Calculated properties

Ir<sub>7</sub>Y<sub>2</sub>B<sub>3</sub> [P6/mmm, #191] by DFT-r2SCAN -> ρλ figure of merit along the worst transport axis 21.1 ×10⁻¹⁶ Ω m²
C14 Laves phase Re<sub>2</sub>Lu by DFT-r2SCAN -> ρλ figure of merit along the worst transport axis 14.3 ×10⁻¹⁶ Ω m²
ordered Hf<sub>0.5</sub>Zr<sub>0.5</sub>Si [Pmn2<sub>1</sub>, #31] by DFT-r2SCAN -> ρλ figure of merit along the worst transport axis 34.9 ×10⁻¹⁶ Ω m²
V<sub>2</sub>TaN [C2/m, #12] by DFT-r2SCAN -> ρλ figure of merit along the worst transport axis 16.6 ×10⁻¹⁶ Ω m²
Y<sub>3</sub>GeSe<sub>2</sub> [P-3m1, #164] by DFT-r2SCAN -> ρλ figure of merit along the worst transport axis 26.6 ×10⁻¹⁶ Ω m²
PtRu<sub>2</sub> [P-3m1, #164] by DFT-r2SCAN -> ρλ figure of merit along the worst transport axis 8.33 ×10⁻¹⁶ Ω m²
Au<sub>4</sub>AgGe [Amm2, #38] by DFT-r2SCAN -> ρλ figure of merit along the worst transport axis 15.4 ×10⁻¹⁶ Ω m²
AlZnTa<sub>4</sub>C<sub>2</sub> [P-6m2, #187] by DFT-r2SCAN -> ρλ figure of merit along the worst transport axis 28.1 ×10⁻¹⁶ Ω m²
Ga<sub>3</sub>Ag<sub>5</sub>La<sub>2</sub> [Ibam, #72] by DFT-r2SCAN -> ρλ figure of merit along the worst transport axis 21.8 ×10⁻¹⁶ Ω m²
BaCaCu2Zn2 [P-3m1] by DFT-r2SCAN -> ρλ figure of merit along the worst transport axis 39.0 ×10⁻¹⁶ Ω m²
dimolybdenum nitride [Pmm2, #25] by DFT-r2SCAN -> ρλ figure of merit along the worst transport axis 34.1 ×10⁻¹⁶ Ω m²
Hf<sub>4</sub>GeC<sub>2</sub>Bi [P-6m2, #187] by DFT-r2SCAN -> ρλ figure of merit along the worst transport axis 49.1 ×10⁻¹⁶ Ω m²